Computed values

## tetragonal Pd₈Ta [I4/mmm]
SevenNet-0 (machine-learned potential) results
remark: without LO-TO splitting
highest optical phonon frequency at Γ: 193 cm^-1

## tetragonal Zn₂Ni₄CoFeC₂ [I4/mmm]
PET-OMat-S (machine-learned potential) results
remark: without LO-TO splitting
highest optical phonon frequency at Γ: 839 cm^-1

## monoclinic CdSn₂O₂I₂ [C2/m]
vdW-DF-cx results
remark: without LO-TO splitting
highest optical phonon frequency at Γ: 417 cm^-1

## tetragonal Mn₂WGe [P4/mmm]
rSCAN results
remark: without LO-TO splitting
highest optical phonon frequency at Γ: 334 cm^-1

## rhombohedral Bi₂CdS₄ [R-3m]
rev-vdW-DF2 results
remark: without LO-TO splitting
highest optical phonon frequency at Γ: 261 cm^-1

## tetragonal RhPt₄ [I4/m]
SevenNet-l3i5 (machine-learned potential) results
remark: without LO-TO splitting
highest optical phonon frequency at Γ: 145 cm^-1

## rhombohedral Cu₆Pt [R-3]
GFN1-xTB (tight binding) results
remark: without LO-TO splitting
highest optical phonon frequency at Γ: 149 cm^-1

## Zr2P2Te [Immm]
PET-OMat-S (machine-learned potential) results
remark: without LO-TO splitting
highest optical phonon frequency at Γ: 336 cm^-1

## Pb3Be2S5 [I4/mmm]
GGA-PBEsol results
remark: without LO-TO splitting
highest optical phonon frequency at Γ: 694 cm^-1

## orthorhombic Pb₂PdNiO₈ [Imm2]
PET-MAD-S 1.6 (machine-learned potential) results
remark: without LO-TO splitting
highest optical phonon frequency at Γ: 727 cm^-1

## rhombohedral Zn₂Hg₂CdS₅ [R3m]
GGA-PBEsol results
remark: without LO-TO splitting
highest optical phonon frequency at Γ: 332 cm^-1

## TaPt3 [Fm-3m]
MACE-MPA-0 (machine-learned potential) results
remark: without LO-TO splitting
highest optical phonon frequency at Γ: 122 cm^-1